Simulation summary

In experiments on ZrO2 (monoclinic, P21/c), the mean surface energy is 2.9 J/m² (surface enthalpy, hydrated surface, averaged over facets, calorimetry on nanoparticles). SevenNet-l3i5 (machine-learned potential) gives a (100)-oriented surface of zirconium dioxide (ZrO2) [#29] (film 5.2 angstroms in thickness) a specific surface energy of 0.95 J m⁻².

DFT (PBE) predicts that a (010)-oriented surface of Ga2AlAs3 [#44] (film 12.2 angstroms in thickness) has a specific surface energy of 0.55 J m⁻².